1. 4H-SiC [P63mc], -0.8% biaxial strain in the (0001) plane: DFT (PBE) unit-cell edge length a 3.069 angstrom, c 10.14 angstrom, density ρ 3.218 g/cm³, nearest-neighbor distance averaged over all atoms 1.883 angstrom, shortest Si nearest-neighbour distance 1.882 angstrom, longest Si bond length in the first coordination shell 1.902 angstrom; vs measured: unstrained SiC (4-layer polytype, P63mc): density = 3.2 g/cm³ (ceramic, sintered, mixed 4H/6H, powder with 1.69 wt% O); unstrained SiC (4H, P63mc): a = 3.073, c = 10.115 Å